{"formula": "In₂Ga₂AlAs₅", "sg": "R3m, rhombohedral", "case": "(112̄0) face, d_slab = 6.2 Å", "xc": "PET-OMat-S (machine-learned potential)", "E_surf [J m-2]": 0.53}
{"formula": "iron palladium (FePd)", "sg": "R3̄m, rhombohedral", "case": "(101̄0) face, d_slab = 6.2 Å", "xc": "DFT-PBEsol", "avg. NN distance rNN [Å]": 2.511, "slab thickness between the outermost nuclei [Å]": 5.316, "minimum interatomic distance [Å]": 2.394}